DFT results

Q: What does GGA-PBEsol give for Mg4SeTe3 [P-4m2] ((100) biaxial strain, ε_∥ = +1.5%, ε_⊥ = 0)?
A: The lowest optical phonon at the zone centre (negative if imaginary) is 44.13 cm⁻¹.

Task: estimate the GGA-PBEsol result for Sn2SSe [Pmm2].
Answer: lowest optical phonon at the zone centre (negative if imaginary) -53.84 cm⁻¹

Q: What does MACE-MPA-0 (machine-learned potential) give for a sheet of MoSSe?
A: The lowest optical phonon at the zone centre (negative if imaginary) is 184.6 cm⁻¹.

Task: estimate the GGA-PBE result for CuGaAsCl [I212121].
Answer: lowest optical phonon at the zone centre (negative if imaginary) -32.55 cm⁻¹

Task: estimate the GGA-PBE result for CsBiF6 [R-3] (remark: doubtful).
Answer: lowest optical phonon at the zone centre (negative if imaginary) 32.99 cm⁻¹

Task: estimate the MACE-MPA-0 (machine-learned potential) result for MgSnGe2O7 [C2].
Answer: lowest optical phonon at the zone centre (negative if imaginary) 29.43 cm⁻¹

Task: estimate the r²SCAN result for HfPtSi [F-43m].
Answer: lowest optical phonon at the zone centre (negative if imaginary) 183.5 cm⁻¹

Q: What does PET-MAD-S 1.6 (machine-learned potential) give for Y4GaN5 [R-3m]?
A: The lowest optical phonon at the zone centre (negative if imaginary) is 60.45 cm⁻¹.

Task: estimate the SevenNet-0 (machine-learned potential) result for PdPtNi2 [P2/m].
Answer: lowest optical phonon at the zone centre (negative if imaginary) 46.48 cm⁻¹

Q: What does r²SCAN give for SnSi3 [P3m1]?
A: The lowest optical phonon at the zone centre (negative if imaginary) is 74.57 cm⁻¹.

Task: estimate the GGA-PBEsol result for TaNb [Cmmm] (under +2.25% shear between [010] and [001]).
Answer: lowest optical phonon at the zone centre (negative if imaginary) 115.8 cm⁻¹

Task: estimate the GGA-PBE result for NiFe2 [Fm-3m].
Answer: lowest optical phonon at the zone centre (negative if imaginary) 191.7 cm⁻¹

Q: What does SevenNet-0 (machine-learned potential) give for ThIr2Si2 [P4/nmm] (+3% biaxial strain in the (001) plane)?
A: The lowest optical phonon at the zone centre (negative if imaginary) is 25.76 cm⁻¹.

Task: estimate the LDA result for gallium arsenide (uniaxial strain ε = +4.5% along [110]).
Answer: lowest optical phonon at the zone centre (negative if imaginary) 255.5 cm⁻¹

Q: What does MACE-MPA-0 (machine-learned potential) give for Cd2Bi2O7 [Fd-3m]?
A: The lowest optical phonon at the zone centre (negative if imaginary) is 56.20 cm⁻¹.

Q: What does GGA-PBEsol give for CoNiSi4 [P4/mmm]?
A: The lowest optical phonon at the zone centre (negative if imaginary) is 183.9 cm⁻¹.

Task: estimate the GGA-PBEsol result for a sheet of Ge2CO2 (under an in-plane biaxial strain of -1.5%).
Answer: lowest optical phonon at the zone centre (negative if imaginary) 161.1 cm⁻¹

Q: What does r²SCAN give for ScCu2GaO4 [P-3m1]?
A: The lowest optical phonon at the zone centre (negative if imaginary) is 52.60 cm⁻¹.

Q: What does LDA give for HgZnSe2 [P3m1]?
A: The lowest optical phonon at the zone centre (negative if imaginary) is 28.73 cm⁻¹.

Task: estimate the PBE+D3(BJ) result for diphosphorus triselenide [R-3m].
Answer: lowest optical phonon at the zone centre (negative if imaginary) 15.87 cm⁻¹

Task: estimate the GGA-PBE result for wurtzite MgO [P63mc].
Answer: lowest optical phonon at the zone centre (negative if imaginary) 199.1 cm⁻¹

Q: What does BLYP give for NaCl-type scandium monosulfide (biaxially strained by -1.5% in the (110) plane)?
A: The lowest optical phonon at the zone centre (negative if imaginary) is 267.7 cm⁻¹.

Q: What does r²SCAN give for ThRh2 [P63/mmc] (pressurized to 6 GPa)?
A: The lowest optical phonon at the zone centre (negative if imaginary) is 65.62 cm⁻¹.

Task: estimate the GGA-PBEsol result for Sr2TiPbO6 [P4/mmm].
Answer: lowest optical phonon at the zone centre (negative if imaginary) -267.9 cm⁻¹